Computed values

wurtzite AlN [P63mc], substitutional Sr impurity at the Al site, charge +1, spin 1, about Cs symmetry, nucleus: Al with 4 N at 1.87 to 1.90 Å, 4.51 Å from the atom with the most spin, mean of 2 alike
functional: DD-PBE0 on HSE06 geometries
quadrupole coupling constant CQ(²⁷Al): -2.68 MHz
N↑ − N↓ in the atom's Voronoi cell: 0.005 electrons

θ-Al2O3, F–Mg complex (F_O–Mg_Al), charge -1, spin 1/2, on the O site with 3 Al at a mean 1.83 Å and the Al site with 6 O at a mean 1.93 Å, about C1 symmetry, nucleus: Al with 6 O at 1.78 to 2.04 Å, 3.23 Å from the atom with the most spin
functional: PBEsol on HSE06 geometries
remark: this charge is never the stable one
quadrupole coupling constant CQ(²⁷Al): -7.68 MHz
N↑ − N↓ in the atom's Voronoi cell: 0.014 electrons